{"formula": "V_O–H pair near the orthorhombic Hf0.5Zr0.5O2(100)/amorphous Al2O3 heterointerface", "case": "z = 0.0 Å into amorphous Al2O3, with z = 0 at interface 1", "xc": "hybrid DFT (HSE06)", "remark": "one site in one model; a lower structure may be missing; the passivant doesn't stay bonded at the defect; its depth differs with its charge; not checked against measurements", "binding energy (positive if bound) relative to interstitial H 6.5 Å into the orthorhombic Hf0.5Zr0.5O2 (Fermi level at the VBM of orthorhombic Hf0.5Zr0.5O2) [eV]": 0.77}